Simulation summary

At the one-shot HSE06 on r2SCAN+rVV10 orbitals and geometries level, a free-standing (101) film of 6 cation layers cut from rutile (P42/mnm) TiO2 (2×1 cell, with 1 × (O replaced by 2 Cl) on each face per 50 Å² cell) (remark: not checked against measurements) shows a specific surface energy (mean of both faces, relative to the crystal and free HCl and H2O at 0 K) of 0.7 J m⁻², a reaction energy relative to the bare film per O replaced by 2 Cl, consuming HCl and releasing H2O (negative if favorable) of -1.312 eV and an IP − IP_bare (each from the bulk valence band edge and averaged over both faces) of 1.21 eV.